DFT results

polar dissociation of an isolated AlH(NCO) molecule to AlH⁺ and NCO⁻ by electron impact by PBE0-D3(BJ)//ωB97X-D3(BJ) (remark: not checked against measurements) => minimum energy thermochemically required for the reaction at 0 K 8.63 eV
SiMe3(OMe) adsorbed on amorphous SiO2 with 4.1 OH per nm², adsorbed as the whole molecule, 0.69 per square nanometre by r2SCAN+rVV10 (remark: this method missed its lab check; one small patch, and a learned potential made the glass; the surface is metastable, as it has a lower form) => E_ads (negative for stable adsorption) -1.04 eV